Calculated properties

sapphire (Al2O3), hafnium-nitrogen pair (Hf_{Al}–N_{O}), charge +1, spin 1/2, about C1 symmetry, nucleus: Al with 5 O at 1.81 to 2.04 Å and 1 N at 1.93 Å, 1.93 Å from the atom with the most spin | PBEsol on HSE06 geometries | N↑ − N↓ in the atom's Voronoi cell 0.000 electrons
A-type La2O3, chromium substitutional on lanthanum, total spin moment of 2 μB in the +1 charge state and 3 μB in the 0 charge state | DD-r2SCAN + one-dimensional multiphonon theory with HSE06 coupling (remark: the host also self-traps holes; from an extrapolated curve; such values missed their lab check badly, and real capture can be far faster) | direct multiphonon-emission cross section for valence-band hole capture at 300 K, q = 0 5.2e-20 cm²
gaseous Si(OMe)2(acac), name: (acetylacetonato)dimethoxosilicon | ωB97M-V//ωB97X-D3(BJ) (remark: not checked against measurements) | electron affinity (adiabatic, anion rearranged) 0.48 eV
bare GaAs(110), etch step (*As)2(*AsCl)GaCl → the surface without it + GaCl(g) (GaCl leaving; once the site has reacted with 1 Cl2), 1.35 nm² cell | r2SCAN+rVV10 (remark: a structure isn't fully relaxed; it's only for a move to another site; the saddle may be that of another motion; so low a frequency is only rough) | lower bound on the imaginary frequency of the transition state 110 cm^-1
amorphous multicomponent oxide with In, Ga and Zn cations in a mole ratio of 1:2:1, O atom (bonded to 2 In and 1 Ga; 3.12 Å from the defect) at an O vacancy holding one H (charge -1; as H on metal; the missing O was bonded to 2 In and 1 Ga; nearest metals Zn at 1.6 Å, Ga at 1.7 Å, In at 2.3 Å, In at 2.5 Å and In at 3.7 Å) | HSE06 on r2SCAN geometries (remark: such values missed their lab check; a learned potential made the glass; metals trap two of the electrons, and in HSE06 such forms are almost never as stable as charge +1) | C_Q (e²qQ/h) of ¹⁷O 5.38 MHz
Ni2Al3 (space group P-3m1), vacancy-mediated tantalum diffusion, substitutional on the Ni site, paired with V_Ni | r²SCAN (remark: not checked against measurements; may not be converged with the cell's size) | solute–vacancy binding energy (positive = attractive) 1.48 eV
the aqueous cleavage of the Si-N bond of Si(OSi(OH)3)(OH)2-NHSiH3 (a cluster model of nitride with silica on it) by HO2⁻ (keeping its O-O bond), 3 further explicit waters, etchant at 1 mol/L, associative path | ωB97M-V/SMD//B3LYP-D4 (remark: this method missed its lab check) | electronic complexation energy (reactant complex minus separated reactants) -100.6 kJ/mol | electronic energy of the first transition state (Si-O bond formation) relative to the separated reactants -69.6 kJ/mol | ΔEel (separated reactants → INT1 adduct) -90.4 kJ/mol | electronic energy ΔE of the second TS (transfer of H) measured from the separated reactants -50.9 kJ/mol | electronic energy of the addition intermediate Int2 relative to the separated-reactant asymptote -102.5 kJ/mol | electronic energy ΔE of the third TS (rupture of the Si–N bond) measured from the isolated reactants -78.0 kJ/mol
zincblende BN, titanium substitutional on boron, lowest-energy configuration for each charge state | DD-r2SCAN (remark: not checked against measurements) | (+/0) CTL above the VBM 3.60 eV | dε(+1/0)/dP, referenced to the VBM 5 meV/GPa | pressure dependence of the (+1/0) level depth below EC, d(EC − ET)/dP -2 meV/GPa